compound, symmetry, case, method, volume [Å³ per atom]
Mg₆ZnO₇, R3̄m, -1% strain applied along the [112̄0] axis, MACE-MPA-0 (machine-learned potential), 9.7
Sc₃Tl, Pm3̄m, -, DFT (PBE), 23.3
WMoSeSTe₂, P3m1, "biaxial ε∥ = +1.5%, (0001) plane", rev-vdW-DF2, 22.5
Na₃SbAs₂Cl₂, Fmm2, -, DFT (PBEsol), 23.6